Simulation summary

1. TlPb₂BrF₄ (space group P4/mmm): DFT-r2SCAN energy separation between the two highest valence bands 0.25 eV
2. Fr₂Zn₃F₈ (space group C2/m): DFT-r2SCAN energy separation between the two highest valence bands 0.25 eV
3. Ba₃ZrS₅ (space group I4/mcm): r2SCAN+rVV10 energy separation between the two highest valence bands 0.10 eV
4. Li₂PtH₆ (space group Fm-3m): DFT-r2SCAN energy separation between the two highest valence bands 0.27 eV
5. Zn2Ti3O8 (space group P4332): DFT-r2SCAN energy separation between the two highest valence bands 0.00 eV
6. Ba3MgSb2O9 (space group P-3m1): DFT-r2SCAN energy separation between the two highest valence bands 0.00 eV
7. K₃CoRh₂Se₆ (space group C2/m): DFT-r2SCAN energy separation between the two highest valence bands 0.00 eV
8. NaSrYH6 (space group P3): DFT-r2SCAN energy separation between the two highest valence bands 0.14 eV
9. Li2Sn2S3 (space group C2/m): DFT-r2SCAN energy separation between the two highest valence bands 1.77 eV
10. TeSe₂ (space group P-3m1): r2SCAN+rVV10 energy separation between the two highest valence bands 0.84 eV
11. SrBiO₂F (space group P2₁/m): DFT-r2SCAN energy separation between the two highest valence bands 0.68 eV
12. Zn₂TiO₄ (space group C2/m): DFT-r2SCAN energy separation between the two highest valence bands 0.00 eV